Pd1 V5 (space group Cmmm), at 4.5 GPa; PBEsol (remark: without LO-TO splitting); highest-frequency Γ mode without LO–TO splitting 301 cm⁻¹
Lu3AlN (space group Pm-3m); PBEsol (remark: without LO-TO splitting); highest-frequency Γ mode without LO–TO splitting 469 cm⁻¹
FeB-type zirconium monogermanide; PBEsol; average DOS within approximately ±0.4 eV of the Fermi level 0.312 states/eV per atom; ω$_{max}$(Γ) of the simulation cell 262.9 cm⁻¹
Ge1 Ni1 Sc1 (space group P6$_{3}$mc); r2SCAN; calculated E$_{gap}$ 0.00 eV